First-principles data

rhombohedral NaYS2(10-14) covered by cubic GeTe(110) by r2SCAN+rVV10 → work of separation 0.431 J/m², shortest distance across 2.52 Å, interface dipole 0.560 eV
fcc Cu(100) covered by hexagonal PdTe(10-10), coincidence cell 3 by r2SCAN+rVV10 → work of separation 1.84 J/m², shortest distance across 2.46 Å, contact potential 0.368 eV
orthorhombic FeB(110) covered by tetragonal Sn(110), coincidence cell 2 by r2SCAN+rVV10 → work of separation 1.95 J/m², shortest distance across 2.39 Å, contact potential -0.290 eV
trigonal TiSe2(0001)/cubic AgCl(110), coincidence cell 2 by r2SCAN+rVV10 with HSE06 band edges (remark: this method failed a lab check: a barrier's change between two metals on one substrate) → electron barrier 1.59 eV, hole barrier 0.773 eV
monolayer SnSe2 on Bi(01-12) by r2SCAN+rVV10 → unrelaxed work of separation 0.421 J/m², spacing 3.23 Å, work function of the contact 4.27 eV, change of vacuum level on adding the sheet 0.929 eV
Fd-3m Lu2Ti2O7(110) on Fm-3m ThO2(110) by r2SCAN+rVV10 → work of separation 1.18 J/m², shortest distance across 1.94 Å, interface dipole 1.14 eV
tetragonal ZnGa2Se4(001) covered by tetragonal MoSi2(001) by r2SCAN+rVV10 (remark: this method failed a lab check: work of separation) → work of separation 1.51 J/m²
tetragonal SmSF(001) covered by cubic CsPbCl3(100) by r2SCAN+rVV10 → work of separation 0.518 J/m², shortest distance across 2.72 Å, interface dipole -1.84 eV
SiO2(110) [I-42d]/monoclinic Ta2O5(111) stack by r2SCAN+rVV10 with HSE06 band edges → valence offset (film less substrate) -0.975 eV, conduction offset (film less substrate) 2.17 eV [experimental value: the interface of SiO2 with Ta2O5: conduction band offset = 3.1 eV (in size, film)]
β-pyrochlore RbOs2O6 by a calculation of the electrons' pair interaction (RPA screening on LDA's bands) → screened Coulomb repulsion μ 0.20
cubic CsCl(110) covered by AlB2-type YbSi2(11-21) by r2SCAN+rVV10 → shortest distance across 2.71 Å, interface dipole 1.11 eV
ZrSi2O6(11-1) surface [C2/c] by r²SCAN → surface energy 1.00 J/m²
body-centered cubic Ta(111)/rhombohedral BaNiF6(11-20) by r2SCAN+rVV10 with HSE06 band edges (remark: this method failed a lab check: a barrier's change between two metals on one substrate) → electron barrier 0.490 eV, hole barrier 3.49 eV
anti-Ruddlesden-Popper Na4OI2(001) covered by body-centered cubic Mo(110), coincidence cell 2 by r2SCAN+rVV10 (remark: this method failed a lab check: work of separation) → work of separation 0.670 J/m²
cubic BaZrO3(100)/cubic HfO2(111) stack by r2SCAN+rVV10 with HSE06 band edges → valence offset (film less substrate) -0.0375 eV, conduction offset (film less substrate) -0.790 eV
P63/mmc Zr2InN(0001) on I-42d AgInS2(101) by r2SCAN+rVV10 (remark: this method failed a lab check: work of separation) → work of separation 3.40 J/m²
Ga0.625Al0.375N/Ga0.375Al0.625N heterojunction on a (10−10) AlN substrate by HSE06 + SOC → electron barrier from the first layer into the second 0.300 eV, calculated first layer's gap 4.19 eV, calculated second layer's gap 4.71 eV
film of Pt(001) on Nb2O5(111) (B-type pentoxide structure) by r2SCAN+rVV10 → spacing 1.80 Å
MoSTe/HfNBr heterobilayer by r2SCAN+rVV10 → binding energy 15.6 meV/Å², spacing 3.70 Å, interface dipole 0.0785 eV
MnNi7 [Fm-3m] by r2SCAN+rVV10 → work of adhesion to MgO(001) by r2SCAN+rVV10 1.36 J/m²
hexagonal MoSe2(0001) covered by tetragonal LaOCl(001) by r2SCAN+rVV10 → work of separation 0.253 J/m², shortest distance across 3.57 Å, interface dipole 0.0108 eV
R-3m RbLaO2(0001) on Fm-3m Mg2Sn(111) by r2SCAN+rVV10 with HSE06 band edges → valence offset (film less substrate) -0.414 eV, conduction offset (film less substrate) 4.29 eV
rhombohedral NaN3(11-20) covered by hexagonal MnSb(10-10) by r2SCAN+rVV10 (remark: this method failed a lab check: work of separation) → work of separation 0.302 J/m²
cubic InP(110) covered by tetragonal Cu2HgSiTe4(001) by r2SCAN+rVV10 → work of separation 0.559 J/m², shortest distance across 2.20 Å, interface dipole -0.0506 eV